Within HSE06, Gd2LuYSi2O10 (P-1) is found to have a calculated minimum vertical gap between the valence and conduction bands of 6.59 eV.
Within HSE06, Ca4 Ge1 O8 Si1 (P2₁/m) is found to have a calculated minimum vertical gap between the valence and conduction bands of 5.78 eV.